Simulation summary

Q: What does r2SCAN+U give for Li<sub>3</sub>Fe<sub>2</sub>PdF<sub>12</sub> (#35)?
A: The current spin polarization along the optimal direction is 0.0 %, the maximum altermagnetic spin splitting is 0.00 eV and the mean altermagnetic band splitting is 0.000 eV.

Task: estimate the PBEsol+DMFT at 600 K, paramagnetic result for Ba<sub>2</sub>MnTcO<sub>6</sub> (#225) (double counting: following, kelvin: 600).
Answer: PM-phase electronic gap within DMFT 0.0 eV, largest dynamically screened local magnetic moment along a single axis in the paramagnetic phase (DMFT) 4.8 μB and largest unscreened (instantaneous) local moment along one axis within DMFT 4.78 μB

Q: What does r²SCAN give for Sr<sub>2</sub>RhNbO<sub>6</sub> (#14)?
A: The theoretical density is 6.20 g/cc, the energy above the convex hull of competing phases is -35 meV/atom and the E<sub>coh</sub> is 5.93 eV/atom.

Task: estimate the r²SCAN result for ScRuB2 (Pnma).
Answer: volume per atom 11.2 Å³ per atom